Calculated properties

| crystal | symmetry | case | method | remark | stable q (core site, E_F − E_V = E_g/2) [e] | most stable charge state in the bulk with the Fermi level at mid-gap [e] |
|---|---|---|---|---|---|---|
| Si | Fd-3m | interstitial Pd at the 30° Shockley partial, Burgers vector 1/6⟨112⟩, line along ⟨110⟩, glide plane (111), core structure: glide set, with its core atoms paired along the line, one defect per 15.4 Å of line | HSE06 on r2SCAN geometries | not checked against measurements | 0.00 | 0.00 |